Calculated properties

Within HSE06 (partly with r²SCAN force constants) + T-matrix and Boltzmann transport, the Zn(Si) defect in 4H-SiC (4H polytype, hexagonal (h) Si site, neutral, 2 unpaired electrons, 1e20 defects/cm³, averaged over directions) (remark: the same calculation in r2SCAN missed its lab check; leaves out scattering by the defect's spin or reorientation; rough, as its electronic state depends on the k-points) is found to have a lattice thermal conductivity at 300 K (free paths limited by boundaries to 20 nm) of 23.9 W/(m K), a lattice thermal conductivity at 300 K (free paths limited by boundaries to 100 nm) of 47.3 W/(m K) and a lattice thermal conductivity at 300 K (free paths limited by boundaries to 1000 nm) of 77.5 W/(m K). Within r²SCAN + T-matrix and Boltzmann transport, N on O's site in ZnInGaO4 (R3m) (ordered model, (3 Ga + 1 Zn)-coordinated O site, charge -1, no free-carrier scattering, averaged over directions) (remark: this method missed its lab check on dopants that give free carriers; the defect's scattering is probably a little low; the real, disordered material conducts heat much less well) is found to have a lattice thermal conductivity at 300 K (1e17 defects/cm³) of 24.8 W/(m K), a lattice thermal conductivity at 300 K (1e18 defects/cm³) of 24.8 W/(m K), a lattice thermal conductivity at 300 K (1e19 defects/cm³) of 24.7 W/(m K), a lattice thermal conductivity at 300 K (1e20 defects/cm³) of 23.9 W/(m K) and a lattice thermal conductivity at 300 K (1e21 defects/cm³) of 19.7 W/(m K).